Computed values

1. rhombohedral Ni6Pt12Cu (R-3): r2SCAN meta-GGA magnetisation 0.39 T, spin polarisation at Fermi level -39 %
2. orthorhombic TiPt (Pnma): r2SCAN meta-GGA plasma frequency 2.82 eV, rms Fermi velocity 2.94 ×10⁵ m/s, resistivity times mean free path 19.8 ×10⁻¹⁶ Ω m², lowest plasma frequency 2.15 eV, highest plasma frequency 3.60 eV, resistivity times mean free path along best axis 12.5 ×10⁻¹⁶ Ω m²
3. TaNb2VN (P4/mmm): r2SCAN meta-GGA wavelength (dip in reflectance) 390 nm, reflectance (dip in reflectance) 48 %
4. monoclinic FrCr3S5 (C2/m): r2SCAN meta-GGA field gradient Vzz (Fr) -27.7 ×10²¹ V/m², field gradient's asymmetry (Fr) 0.29